Q: What does DFT-LDA give for a (100) slab of Y3CBi (P4/mbm) (10.3 Å film)?
A: The electronic density of states near the Fermi level (within about 0.2 eV) is 0.886 states/eV per atom.

Q: What does vdW-DF give for a (0001) slab of Sr3MnN3 (P6_3/m) (10.4 Å film)?
A: The net magnetization is 0.14 Bohr magnetons per atom.

Task: estimate the rev-vdW-DF2 result for a (110) slab of SrScCuSeTe2 (Cmcm) (4.0 Å film).
Answer: valence band maximum below the vacuum level 4.82 eV

Task: estimate the DFT-LDA result for WPt2Ni (I4/mmm) (remark: doubtful: it includes the strain energy of another functional's geometry).
Answer: E_f -0.28 eV per atom

Task: estimate the GGA-PBEsol result for Co4Ni4Cu5Ru (Pm).
Answer: cell volume per atom 11.0 Å^3/atom

Task: estimate the r²SCAN result for MnNi3Se4 (P-43m).
Answer: E_f -0.36 eV per atom

Task: estimate the GGA-PBEsol result for a (100) slab of ZrTiAs (I4/mmm) (7.5 Å film).
Answer: electronic density of states near the Fermi level (within about 0.2 eV) 1.065 states/eV per atom

Q: What does HSE give for a neutral native promethium interstitial (Pm_i) in hexagonal Pm2O3 (30-atom cell) (remark: doubtful; 4f moments left out)?
A: The net spin magnetic moment per cell is 0.500 Bohr magnetons and the maximum site-projected spin moment is 0.201 Bohr magnetons.

Q: What does GGA-PBEsol give for the (001) surface of EuVO4 (I41/a) (5.7 Å film)?
A: The maximum site-projected spin moment is 6.067 Bohr magnetons.

Q: What does HSE give for Cu substituting for Pd (site 4 of 4) in YTi2Pd9 (P4/mmm) (1 in 18) (remark: doubtful: it includes the strain energy of another functional's geometry)?
A: The substitution energy is 0.93 eV.

Q: What does SOGGA11 give for a neutral H interstitial in KCdSbCl6 (P312) (27-atom cell)?
A: The net spin magnetic moment per cell is 1 Bohr magnetons and the maximum site-projected spin moment is 0.314 Bohr magnetons.

Task: estimate the HSEsol result for a (10-10) slab of Mg2Ni3As (P6_3/mmc) (4.3 Å film).
Answer: electronic density of states near the Fermi level (within about 0.2 eV) 0.524 states/eV per atom